First-principles data

* NaOH (Pbcm), neutral O vacancy, 24-atom cell: GGA-PBEsol average outward movement of the atoms coordinating the defect site -1.110 angstrom, maximum host-atom displacement 1.120 angstrom
* ordered Sn$_{0.4}$Si$_{0.6}$C (R3m), neutral C-on-Si antisite (CSi) (site 2 of 3), 30-atom cell: GGA-PBEsol average outward movement of the atoms coordinating the defect site -0.222 angstrom, maximum host-atom displacement 0.262 angstrom
* AlGaO$_3$ (R$\bar{3}$), neutral Ga-on-Al antisite (GaAl), 40-atom cell: GGA-PBEsol average outward movement of the atoms coordinating the defect site 0.054 angstrom, maximum host-atom displacement 0.068 angstrom
* ordered In$_{0.8}$Al$_{0.2}$P$_{0.6}$Sb$_{0.4}$ (Cm), neutral Al-on-In antisite (AlIn) (site 2 of 4), 30-atom cell: GGA-PBEsol average outward movement of the atoms coordinating the defect site -0.133 angstrom, maximum host-atom displacement 0.152 angstrom
* HfZr3N4 (R-3m), neutral Hf vacancy, 32-atom cell: GGA-PBEsol average outward movement of the atoms coordinating the defect site 0.108 angstrom, maximum host-atom displacement 0.108 angstrom
* YRbS$_2$ (R$\bar{3}$m), neutral missing Rb atom (VRb), 28-atom cell: GGA-PBE average outward movement of the atoms coordinating the defect site 0.030 angstrom, maximum host-atom displacement 0.124 angstrom
* NiAgSrAs$_2$ (I$\bar{4}$m2), neutral missing Ag atom (VAg), under +2% of biaxial strain in the (001) plane, 25-atom cell: GGA-PBEsol average outward movement of the atoms coordinating the defect site -0.337 angstrom, maximum host-atom displacement 0.337 angstrom
* ordered Ga$_{0.8}$Al$_{0.2}$As (R3m), neutral Al-on-Ga antisite (AlGa) (site 3 of 4), 40-atom cell: r²SCAN average outward movement of the atoms coordinating the defect site -0.002 angstrom, maximum host-atom displacement 0.004 angstrom
* Al$_2$InP$_2$As (P3m1), neutral As-on-P antisite (AsP) (next to 3 Al and 1 In), 24-atom cell: GGA-PBEsol average outward movement of the atoms coordinating the defect site 0.056 angstrom, maximum host-atom displacement 0.077 angstrom
* ZrO2 (Pca21), neutral O vacancy (3-fold site), 24-atom cell: GGA-PBEsol average outward movement of the atoms coordinating the defect site 0.019 angstrom, maximum host-atom displacement 0.080 angstrom
* ZnCd$_4$MgSe$_6$ (Cm), neutral missing Cd atom (VCd) (site 4 of 4), 36-atom cell: r²SCAN average outward movement of the atoms coordinating the defect site -0.181 angstrom, maximum host-atom displacement 0.268 angstrom
* MoW$_2$TaSe$_8$ (Pmm2), neutral missing W atom (VW) (site 2 of 2), 24-atom cell: PBE+D3(BJ) average outward movement of the atoms coordinating the defect site -0.039 angstrom, maximum host-atom displacement 0.071 angstrom
* Sn3PtSe8 (P-3m1), neutral Se vacancy (site 4 of 4), 36-atom cell: r²SCAN+rVV10 average outward movement of the atoms coordinating the defect site 0.058 angstrom, maximum host-atom displacement 0.615 angstrom
* ordered Hf$_{0.25}$Zr$_{0.75}$C (Pm$\bar{3}$m), neutral missing Zr atom (VZr), 32-atom cell: r²SCAN average outward movement of the atoms coordinating the defect site 0.106 angstrom, maximum host-atom displacement 0.113 angstrom
* ordered CuGaS$_{0.5}$Se$_{1.5}$ (C2), neutral missing S atom (VS), 32-atom cell: GGA-PBE average outward movement of the atoms coordinating the defect site 0.143 angstrom, maximum host-atom displacement 0.755 angstrom
* Al$_2$RhIr (P4/mmm), neutral Al-on-Rh antisite (AlRh), 32-atom cell: r²SCAN average outward movement of the atoms coordinating the defect site 0.055 angstrom, maximum host-atom displacement 0.055 angstrom